Calculated properties

* SiGe (F-43m) with 6.25% of the Ge atoms replaced by N (1.5×10²¹ cm⁻³), ordered alloy, periodic array of neutral dopants, at the undoped r2SCAN lattice, site symmetry 3m, no spin-orbit coupling: LAK on r2SCAN geometries (remark: not checked against measurements; another form is close in energy, and other methods may prefer it) conduction valley offset ΔE<sub>L</sub> from the band edge (undoped host) 0.451 eV
* SiH<sub>4</sub> adsorbed on an amorphous SiO<sub>2</sub> surface with 2.1 –OTMS and 2.1 OH per nm², coverage 0.69 per nm², intact: rev-vdW-DF2//r2SCAN+rVV10 (remark: not checked against measurements; distant slab atoms move, so it may depend on the cell's size; one small patch, and a learned potential made the glass; the surface is metastable, as it has a lower form) E<sub>ad</sub> (negative values indicate attraction to the surface) -0.27 eV
* amorphous InGaZnO<sub>4</sub> with a low mass density of 4.75 g cm⁻³, O atom (of a hydroxyl; neighbours Ga at 1.81 Å (which has 4 O), Zn at 1.98 Å (4 O); H at 0.966 Å; 0.97 Å from the defect) at interstitial H (charge +1; as a hydroxyl; nearest metals Ga at 2.4 Å, Zn at 2.6 Å, Ga at 3.2 Å, In at 3.2 Å and Ga at 3.4 Å): HSE06 ΔSCF on r2SCAN geometries (remark: a learned potential made the glass; includes a lasting rearrangement of the glass; without the cell's charged background, about 0.2 eV higher per unit of positive charge) O 1s core-level binding energy shift relative to the O average in the defect-free film 1.67 eV
* titanium monosilicide [Pnma, orthorhombic], W-for-Ti substitution (W<sub>Ti</sub>): r2SCAN + defect scattering theory (remark: not checked against measurements; only the initial slope, as a whole at.% may add far less) isotropic average of the dilute-limit defect resistivity per at.% 24.3 μΩ cm per at.%, dilute-limit defect resistivity per at.% for current along a 24.9 μΩ cm per at.%, b-axis residual resistivity per atomic percent in the dilute limit 23.1 μΩ cm per at.%, Δρ<sub>0</sub>,c per at.% in the dilute limit 25.0 μΩ cm per at.%
* gas-phase reaction ZrCp2Cl2 + HF → ZrCp2FCl + HCl: ωB97M(2)//PBE0-D3(BJ) (remark: not checked against measurements; the barrier from the reactants' complex may be much higher) enthalpy of activation at 298 K (one step, relative to separated reactants) 16.3 kJ/mol
* gas-phase dissociative electron attachment e⁻ + As(vinyl) → As⁻ + C2H3: B2GP-PLYP-D3(BJ)//ωB97X-D3(BJ) (remark: not checked against measurements) thermodynamic threshold (T = 0 K) 2.12 eV
* gas-phase dissociation HfCl4(SMe2)⁻ → HfCl4⁻ + Me2S: ωB97M-V//ωB97X-D3(BJ) (remark: not checked against measurements) D(0 K) 0.48 eV
* gas-phase dissociation ZnCl(OMe)⁻ → ZnCl + OCH3⁻: ωB97M-V//ωB97X-D3(BJ) (remark: not checked against measurements) D(0 K) 2.74 eV
* amorphous 2:3:1 indium-gallium-zinc oxide, In atom (neighbours O at 2.06, 2.09, 2.17, 2.21, 2.22 and 2.31 Å; nearest metal Ga at 3.26 Å), defect-free, quenched sample 2: HSE06 ΔSCF on r2SCAN geometries (remark: not checked against measurements; a learned potential made the glass) In 3d core-level binding energy shift relative to the In average in the defect-free film -0.65 eV
* amorphous HfO<sub>2</sub> surface at a coverage of 6.7 OH per nm², O atom (bonded to C, and to Hf of the surface; accepting an H bond from O) of intact adsorbed hexafluoroacetylacetone (enol), coverage 0.84 per nm²: r2SCAN on r2SCAN+rVV10 geometries (remark: one small patch, and a learned potential made the glass; at best metastable, as a reacted form is lower; a bond of the surface opens) initial-state Bader charge of O (no core hole) -1.26 e, O Bader charge (core-hole state, incl. hole charge) -0.74 e, ΔN<sub>Bader</sub> of the adsorbate (core-hole state minus ground state, overestimates charge transfer) 0.21
* unsupported 3-cation-layer Hf<sub>0.5</sub>Zr<sub>0.5</sub>O<sub>2</sub> (101) slab cleaved from the tetragonal P42/nmc phase, indexed on a 3.6 × 3.6 × 5.2 Å cell, Hf and Zr in alternate planes, with 4 H2O taken up on each face per 45 Å² cell: one-shot HSE06 on r2SCAN+rVV10 orbitals and geometries (remark: not checked against measurements) relative energy of the parent bulk polymorph, referenced to bulk monoclinic P21/c 125.9 meV per cation
* gas-phase reaction Ru(guan)3 → Ru(guan)2 + guan, guan: N,N'-diisopropyl-2-dimethylamidoguanidinato: a collision-limit estimate on ωB97M(2)//PBE0-D3(BJ) (remark: not checked against measurements) maximum possible log10 k∞ at 200 °C, k∞ in s⁻¹ -8.4, maximum possible log10 k∞ at 300 °C, k∞ in s⁻¹ -3.0, maximum possible log10 k∞ at 400 °C, k∞ in s⁻¹ 0.8
* hydroxylated α-Al<sub>2</sub>O<sub>3</sub>(0001) with 15.3 bridging OH/nm², reaction (O)2AlCl* + H2O → (O)2Al(OH)* + HCl (co-reactant's ligand exchange; following O-H* + AlCl3 → O-AlCl2* + HCl and then O-H* + O-AlCl2* → (O)2AlCl* + HCl; the grafted Al is bonded to two O and one OH of the surface), 1.37 nm² cell: transition-state theory on RPBE//r2SCAN+rVV10 (remark: r2SCAN+rVV10 missed its lab check on barriers; the products lie above the transition state; the saddle may be that of another motion) log10 of the number of barrier crossings per second per free site from the gas at 1 Torr, 100 °C -0.3, log10 of the number of barrier crossings per second per free site from the gas at 1 Torr, 200 °C 0.2, log10 of the number of barrier crossings per second per free site from the gas at 1 Torr, 300 °C 0.5, log10 of the number of barrier crossings per second per free site from the gas at 1 Torr, 400 °C 0.8, log10 of the surface reaction rate constant in s⁻¹, starting from the adsorbed state, at 100 °C 7.2, log10 of the surface reaction rate constant in s⁻¹, starting from the adsorbed state, at 200 °C 8.3
* am-AlN: r2SCAN+rVV10 (remark: a learned potential made the glass) mass density, ρ 3.11 g/cm^3
* W at the coincidence interface of Ru(0001) with bcc Ta(110), most stable site, one solute atom per 0.76 nm², matched at 6:5 surface cells, rotated by 19.5°, Ta strained by 0.2% and -1.8%: r2SCAN meta-GGA (remark: an idealized interface, with no sites tried inside the Ta) closest W-Ru separation at the solute atom 2.64 Å, Bader charge of solute W 0.92 e, Voronoi cell volume of the W solute 13.7 Å3
* amorphous Si<sub>3</sub>N<sub>4</sub> with 4.3 × 10¹⁴ F/cm² and 4.3 × 10¹⁴ NH/cm², reaction F* + aniline → NHPh* + HF, 1.16 nm² cell, gas at 10 Pa: transition-state theory on r2SCAN+rVV10 (remark: this method missed its lab check on sticking probabilities; its edge-sharing tetrahedra may be unusually reactive; one patch of a glass that a learned potential made; the slab has a lower form; with estimated vibrations) log10(A / s⁻¹) for the reaction from the adsorbed state at 250 °C 12.8, log10 of the surface reaction rate constant relative to the adsorbed state, k in s⁻¹, T = 250 °C -2.4